- NbMn₂ in P6₃/mmc: r2SCAN net spin moment 0.00 Bohr magnetons per atom